Computed values

monoclinic V4MoWO16 [C2] was studied in r²SCAN, where its enthalpy of formation equals -2.4 eV atom⁻¹. Within r²SCAN+D3(BJ), BSb [F-43m] is found to have an enthalpy of formation of 0.3 eV atom⁻¹. Within HSE06, a sheet of BiSbTe3 is found to have an ionisation energy of 5.4 eV. The (100) surface of CuBiOTe [P4/nmm] (4.0 Å film) was studied in PET-OMat-S (machine-learned potential), where its specific surface energy equals 0.2 J m-2. A substitutional Ga impurity at the Ge site in rhombohedral BeGeAs2 [R3m] (1 in 7) was studied in LDA (remark: doubtful: it includes the strain energy of another functional's geometry), where its substitution energy equals -0.3 eV. Neutral Sb on the Ga site in CuAu-ordered InGaSb2 [P-4m2] (32-atom cell, from the pure elements) was studied in PBE (remark: doubtful: it includes the strain energy of another functional's geometry), where its defect formation enthalpy ΔH_f equals 1.7 eV. monoclinic BiS2 [C2/m] was studied in PBE, where its lattice parameter a equals 15.94 angstrom, its lattice parameter b equals 4.079 angstrom, its length of lattice vector c equals 11.82 angstrom, its density ρ equals 5.934 g/cm^3, its mean nearest-neighbour (NN) spacing equals 2.444 angstrom and its conventional unit-cell parameter β equals 127.3 degrees. The (11-20) surface plane of trigonal InScO3 [P3m1] (8.4 Å film) was studied in PBEsol, where its calculated band gap E_g equals 2.1 eV.